DFT results

formula & symmetry & system & method & lowest of the three local vibrational mode energies of N (host atoms fixed) [meV] & N LVM energy (middle of 3 modes, fixed host) [meV] & highest N vibrational frequency ħω in the rigid-lattice approximation [meV] \\
\hline
Re & P6$_3$/mmc & interstitial nitrogen atom, lowest-energy site, N coordinated by 6 Re & DFT-r2SCAN & 70 & 75 & 75 \\